With r2SCAN+SOC, we obtain for substitutional indium on the zinc site (InZn) in AgZnGa in I4mm, no. 107 (1 in 9) a DOS within ~0.4 eV of E_F of 0.241 states/eV per atom.